First-principles data

Calculations on Ba3Ru2O7 [Cmmm] with DFT (r2SCAN) yield a spin-wave stiffness of 84 meV Å² and an exchange stiffness coefficient of 0.80 pJ/m. With DFT (r2SCAN), we obtain for NbCoAl [P-62m] a spin-wave stiffness of 482 meV Å² and an exchange stiffness coefficient of 4.6 pJ/m. Calculations on B2 TiCo [Pm-3m] with DFT (r2SCAN) yield a spin-wave stiffness of 1030 meV Å² and an exchange stiffness coefficient of 14 pJ/m. With DFT (r2SCAN), we obtain for MnV3Hf2 [No. 166] a spin-wave stiffness of 2070 meV Å² and an exchange stiffness coefficient of 14 pJ/m. Calculations on Cu2AsO4 [No. 141] with DFT (r2SCAN) yield a spin-wave stiffness of 361 meV Å² and an exchange stiffness coefficient of 1.9 pJ/m. With DFT (r2SCAN), we obtain for Ni4Cu3LaO12 [No. 204] a spin-wave stiffness of 375 meV Å² and an exchange stiffness coefficient of 3.1 pJ/m. Calculations on MnScP [No. 189] with DFT (r2SCAN) yield a spin-wave stiffness of 464 meV Å² and an exchange stiffness coefficient of 12 pJ/m. With DFT (r2SCAN), we obtain for LiMnBr4 [P2/m] a spin-wave stiffness of 104 meV Å² and an exchange stiffness coefficient of 1.1 pJ/m.